DFT results

Calculations on the aqueous cleavage of the Sn-O bond of Sn(CH3)(OH)2-OSn(OH)2CH3 (a cluster model of a tin-oxo resist) by water (hydrolytic cleavage in neat water with 3 additional explicit waters) with ωB97M-V/C-PCM//B3LYP-D4 (remark: this method missed its lab check; includes the metal's uptake of water; the metal may hold too few waters; forms with a further bridge, which can be much lower, were left out) yield a Gibbs free energy of the reactant complex relative to the separated reactants at 25 °C of -27.9 kJ mol⁻¹, a ΔG‡ (Sn–O cleavage, 25 °C, vs. separated reactants) of -5.7 kJ mol⁻¹ and a relative Gibbs energy of the post-reaction complex (25 °C, separated reactants as zero) of -11.1 kJ mol⁻¹.
With r2SCAN-D4/SMD//B3LYP-D4, we obtain for the aqueous cleavage of the Si-O bond of SiF3-OSi(OH)3 (a cluster model of SiO2) by HF2⁻ (1 further explicit water, etchant at 1 mol/L, associative path) (remark: this method missed its lab check; with so few waters the separated reactants lie too high, so the etchant seems too reactive) a Gibbs free energy of the reactant complex relative to the separated reactants at 25 °C of -6.6 kJ mol⁻¹, a ΔG_TS1 relative to the sum of the isolated reactants (Si–F bond making, T = 25 °C) of -1.8 kJ mol⁻¹, a Gibbs free energy of the first intermediate (adduct) relative to the separated reactants at 25 °C of -33.9 kJ mol⁻¹, a ΔG(TS2, Si–F formation + H transfer) vs. separated reactants at 25 °C of -4.5 kJ mol⁻¹, a ΔG(separated reactants → adduct Int2) at 25 °C of -16.8 kJ mol⁻¹ and a ΔG‡ for H transfer via TS3 measured from the separated reactants at 25 °C of 0.1 kJ mol⁻¹.
With r2SCAN-D4/SMD//B3LYP-D4, we obtain for the aqueous oxidation of the Si-Si bond of Si(SiH3)F2-SiH3 (a cluster model of silicon) by HO2⁻ (1 further explicit water, etchant at 1 mol/L, multistep oxidation) (remark: this method missed its lab check; with so few waters the separated reactants lie too high, so the etchant seems too reactive) a Gibbs free energy of the reactant complex relative to the separated reactants at 25 °C of 18.6 kJ mol⁻¹, a Gibbs free energy of the first intermediate (adduct) relative to the separated reactants at 25 °C of 8.4 kJ mol⁻¹, a G(TS2) − G(separated reactants), Si–O forming, Si–O breaking, 25 °C of 12.8 kJ mol⁻¹, a free energy of the second intermediate with respect to the isolated reactants, bond unbroken, 25 °C of -5.5 kJ mol⁻¹, a Gibbs energy of the third transition state relative to the separated reactants (Si-O forms and Si-O breaks, 25 °C) of 0.3 kJ/mol and a G(INT3, adduct) − G(separated reactants) at 25 °C of -62.0 kJ mol⁻¹.
Calculations on the aqueous cleavage of the Ge-Ge bond of GeH3-GeH3 (a cluster model of germanium) by water (helped by H3PO4) (explicit solvation by 3 extra waters, 1 molar etchant, direct channel, not via an adduct) with r2SCAN-D4/SMD//B3LYP-D4 (remark: this method missed its lab check) yield a Gibbs free energy of the reactant complex relative to the separated reactants at 25 °C of 23.4 kJ mol⁻¹, a G(TS1) − G(separated reactants) for Ge–O formation, Ge–Ge cleavage and H transfer at 25 °C of 169.2 kJ mol⁻¹, a ΔG(INT) relative to isolated reactants (bond cleaved, new group on central atom, T = 25 °C) of 161.6 kJ mol⁻¹, a Gibbs free energy of TS2 (2 H transfers) relative to the separated reactants at 25 °C of 158.6 kJ mol⁻¹ and a relative Gibbs energy of the post-reaction complex (25 °C, separated reactants as zero) of 40.6 kJ mol⁻¹.
Calculations on the reaction SiH2(SiH3)-SiH3 + HF (Si-Si cleavage, aqueous, Si cluster model) (explicit solvation by 4 extra waters, 1 molar etchant, direct channel, not via an adduct) with LC-ωPBE-D3(BJ)/SMD//B3LYP-D4 (remark: this method missed its lab check) yield a Gibbs free energy of the reactant complex relative to the separated reactants at 25 °C of 29.4 kJ mol⁻¹, a Gibbs energy of activation Δ‡G at 25 °C referenced to the separated reactants (Si–F bond making, Si–Si bond breaking, 3 hydrogen transfers) of 120.9 kJ mol⁻¹ and a relative Gibbs energy of the post-reaction complex (25 °C, separated reactants as zero) of -30.5 kJ mol⁻¹.
With LC-ωPBE-D3(BJ)/SMD//B3LYP-D4, we obtain for the aqueous cleavage of the Si-Si bond of SiF3-SiH2PH2 (a cluster model of phosphorus-doped silicon) by water (in neat water with 3 additional explicit waters, associative route) (remark: this method missed its lab check) a Gibbs free energy of the reactant complex relative to the separated reactants at 25 °C of 21.9 kJ mol⁻¹, a first transition-state free energy with respect to infinitely separated reactants (silicon–oxygen bond formation and hydrogen transfer, 25 °C) of 49.4 kJ mol⁻¹, a Gibbs free energy of the intermediate (adduct) relative to the separated reactants at 25 °C of 8.0 kJ mol⁻¹, a TS2 free energy referenced to the infinitely separated reactants (Si–Si bond rupture and H transfer, 25 °C) of 103.4 kJ mol⁻¹ and a relative Gibbs energy of the post-reaction complex (25 °C, separated reactants as zero) of -82.3 kJ mol⁻¹.
With ωB97M-V/C-PCM//B3LYP-D4, we obtain for the aqueous-phase hydrolysis of the Ge-Si linkage by water in the GeH2(SiH3)-SiH3 cluster representing SiGe (extra explicit H2O: 4, medium: pure water, mechanism: direct with no adduct) (remark: this method missed its lab check) a Gibbs free energy of the reactant complex relative to the separated reactants at 25 °C of 33.6 kJ mol⁻¹, a ΔG(INT) relative to isolated reactants (bond cleaved, new group on central atom, T = 25 °C) of 195.4 kJ mol⁻¹ and a relative Gibbs energy of the post-reaction complex (25 °C, separated reactants as zero) of 37.9 kJ mol⁻¹.
Calculations on the aqueous cleavage of the B-O bond of BF2-OSi(OH)3 (a cluster model of borosilicate glass) by water (helped by NH3) (3 further explicit waters, etchant at 1 mol/L, associative path) with ωB97M-V/C-PCM//B3LYP-D4 (remark: this method missed its lab check) yield a Gibbs free energy of the reactant complex relative to the separated reactants at 25 °C of 13.1 kJ mol⁻¹, a Gibbs free energy of the first intermediate (adduct) relative to the separated reactants at 25 °C of -74.2 kJ mol⁻¹, a ΔG of TS2 vs. separated reactants (H transfer, 25 °C) of 1.4 kJ mol⁻¹, a ΔG(separated reactants → adduct Int2) at 25 °C of -6.2 kJ mol⁻¹ and a relative Gibbs energy of the post-reaction complex (25 °C, separated reactants as zero) of -67.0 kJ mol⁻¹.